| formula | symmetry | system | functional | remark | Seebeck coefficient at 900 K and a carrier concentration of 1e+18 cm⁻³ [μV K⁻¹] | Seebeck coefficient at 900 K and a carrier concentration of 1e+19 cm⁻³ [μV K⁻¹] | Seebeck coefficient at 900 K and a carrier concentration of 1e+20 cm⁻³ [μV K⁻¹] | Seebeck coefficient at 900 K and a carrier concentration of 1e+21 cm⁻³ [μV K⁻¹] |
|---|---|---|---|---|---|---|---|---|
| Sc2TeS2 | Immm | conduction electrons | HSE06 + spin-orbit coupling | - | -662 | -465 | -274 | -121 |
| Sr2As6O11 | P1 | free holes | HSE06 + spin-orbit coupling | - | 733 | 534 | 336 | 141 |
| Al6C3N2 | R-3m | conduction electrons | r2SCAN + spin-orbit coupling | The undoped crystal's own electrons and holes change the coefficient by 10 μV/K or more up to 10²⁰ per cm³ at 300 K, up to 10²⁰ at 600 K and up to 10²⁰ at 900 K, and the second set's often at heavier doping and lower temperature too. Those values hang on the gap, and on giving electrons and holes the same relaxation time. r2SCAN can close a real gap. HSE06 gives these bands a gap of 0.40 eV | -75 | -76 | -85 | -61 |
| Na3BeAlSi2O8 | P21212 | holes | HSE06 + spin-orbit coupling | - | 830 | 631 | 432 | 230 |